Computed values

Q: What does DFT (r2SCAN) give for Ag$_{2}$ZnSiS$_{4}$ (No. 7)?
A: The elastic constant (C11) is 116 GPa, the elastic constant (C12) is 49.3 GPa, the elastic constant (C13) is 50.5 GPa, the elastic constant (C22) is 89.3 GPa, the elastic constant (C23) is 54.2 GPa and the elastic constant (C33) is 92.5 GPa.